1. zincite (ZnO), S_O–V_Zn pair, charge -1, spin 1/2, about Cs symmetry, nucleus: Zn with 3 O at 1.95 to 1.96 Å and 1 S at 2.30 Å, 2.3 Å from the atom with the most spin, mean of 2 alike: PBEsol on HSE06 geometries (remark: this charge is never the stable one; the isotropic part lacks core polarization) isotropic part of the zinc-67 hyperfine coupling -4.72 MHz, Zn-67 anisotropic HFCC A_dip (A∥ = A_iso + 2A_dip) 2.00 MHz